orthorhombic Ba2BiAs [Cmcm] | r2SCAN+rVV10 | arsenic 4s occupation number per atom 1.8 | occupied As 4s band center relative to the Fermi level -10.16 eV | arsenic 4p occupation number per atom 4.5 | occupied As 4p band center relative to the Fermi level -2.21 eV
monoclinic RbOH·H2O [P21/c] | r2SCAN | ΔEf -1.29 eV per atom [observed: RbOH(H2O) (phase not stated): formation enthalpy = -177.8 kcal/mol (298 K)]
monoclinic Na2Cr2TiSe6 [C2/m] | r2SCAN | ΔEf -1.16 eV per atom
rhombohedral YMgPd4Ga2 [R-3m] | r2SCAN | average QTAIM atomic volume of Y 14.6 Å³ | average QTAIM atomic volume of Mg 5.1 Å³ | average QTAIM atomic volume of Pd 21.0 Å³ | average QTAIM atomic volume of Ga 15.0 Å³
LiZr4S8 [F-43m] | r2SCAN | ΔEf -1.81 eV per atom
Rb4TeI7 [C2/m] | r2SCAN+rVV10 | average Bader charge of Rb 0.84 e | average Bader charge of Te 0.24 e | average Bader charge of I -0.51 e
monoclinic MgSc2V2O8 [C2] | r2SCAN+U | hole effective mass at 8° from the a axis 3.0 m_0 | mh* (8° from c*) 6.5 m_0
triclinic CuVP2S6 [P1] | r2SCAN+rVV10 | hole eff. mass (in-plane) 2.6 m_0 | DOS effective mass m*_DOS (holes) 2.7 m_0 | valence band effective density of states Nv at 300 K 1.1e+20 cm^-3 | splitting between the top valence band and the next same-spin band 0.18 eV | energy separation between the spin-up and spin-down valence-band maxima 0.46 eV
Sr3GaHO4 [I4/mcm] | r2SCAN | VB1–VB2 splitting 0.31 eV
YSc2AuC [P4/mmm] | r2SCAN | average Bader charge of Y 1.72 e | average Bader charge of Sc 1.59 e | average Bader charge of Au -2.55 e | average Bader charge of C -2.34 e
orthorhombic Co6Ge2B [Amm2] | r2SCAN | net magnetic moment μ 0.00 Bohr magnetons per atom
BaSrCa2Ni [P4/mmm] | r2SCAN | volume-normalized absorption cross section of a small nanosphere in water (400–700 nm) 38 μm²/μm³ | volume-normalized absorption cross section of a small nanosphere in water (700–1350 nm) 8.5 μm²/μm³